Computed values

According to SCAN+rVV10, Cu3TiHf in P4mm has a net magnetic moment of 0.06 μB per atom.

At the PBEsol level, Mo3VS8 in P-6m2 (+0.75% biaxial strain in the (0001) plane) shows a net magnetic moment of 0.06 μB per atom.

At the PBEsol level, Pd5Pt2Fe2Mn in P4mm (-2.4% biaxial strain in the (001) plane, other dimensions held) shows a net magnetic moment of 1.13 μB per atom.

At the r2SCAN+rVV10 level, CoW6Ta in P4/mmm shows a net magnetic moment of 0.26 μB per atom.

According to HSE06, MnCs2F2Br4 in I4/mmm (on the lattice of Cs2MnF2Cl4) has a net magnetic moment of 0.33 μB per atom.

According to r2SCAN+rVV10, FePdS2 in P-6m2 has a net magnetic moment of 0.61 μB per atom.

At the MS-B86bl level, VZrS3Se in Pm (+1.5% uniaxial strain along [010], other dimensions held) shows a net magnetic moment of 0.17 μB per atom.

At the PBEsol+SOC level, Fe3Ir in P4/mmm (+1.2% biaxial strain in the (001) plane) shows a net magnetic moment of 2.18 μB per atom.

According to r2SCAN, NiScO3 in Pnma (spins ferromagnetic) has a net magnetic moment of 0.20 μB per atom.

According to LDA, NiMn4InSe8 in F-43m has a net magnetic moment of 1.02 μB per atom.

At the sX-LDA level, neptunium tetrabromide in I41/amd shows a net magnetic moment of 0.60 μB per atom.

At the PBEsol level, IrNi5 in P-62m (-1.5% biaxial strain in the (0001) plane) shows a net magnetic moment of 0.58 μB per atom.